Computed values

Compound	Space group	Theory	Result
Ni2Nb9S6	P-62m	r2SCAN	interband ε2 (0.5 eV) 40; interband ε2 (0.75 eV) 28; interband ε2 (1 eV) 32; interband ε2 (1.25 eV) 26; interband ε2 (1.5 eV) 29; interband ε2 (2 eV) 19
BaSrCa2Te4	P2/m	r2SCAN+rVV10	electrons per atom (filled shells, Ba 5p) 6.0; band centre from the valence band top (filled shells, Ba 5p) -12.68 eV; electrons per atom (filled shells, Te 5s) 1.8; band centre from the valence band top (filled shells, Te 5s) -9.80 eV; electrons per atom (filled shells, Te 5p) 5.4; band centre from the valence band top (filled shells, Te 5p) -1.41 eV